Simulation summary

At the rev-vdW-DF2 level, the band of the O-H stretch of hydrogen-bonded OH bonded to Si (the higher in wavenumber of 2 such; one mode per cell) at the reacting site after the step O-H* + Mo(NMe2)4 → O-Mo(NMe2)3* + HNMe2 on α-cristobalite SiO2(101) with 4.9 single silanols per nm² (1.6 nm² cell) (remark: the product may have lower forms) shows a mean internuclear distance r of the bonds taking part in the stretch of 0.990 Å.